Computed values

## F on O's site in amorphous InGaZnO4, charge +1, as a fluoride ion, with F bonded to Zn at 2.11 Å, In at 2.18 Å, Ga at 2.25 Å
DFT (r2SCAN) results
remark: a learned potential made the glass
highest harmonic wavenumber of the defect's atoms, with the host held: 355 cm-1
Bader charge of that F: -0.81 e